Calculated properties

We ran r2SCAN+rVV10 on methoxytrimethylsilane adsorbed on clean Cu(111) (0.88 nm² surface unit cell) and found that its shortest distance from the molecule's O to the surface's Cu is 2.41 Å and its sum of the Bader net atomic charges over the adsorbed molecule is -0.05 e.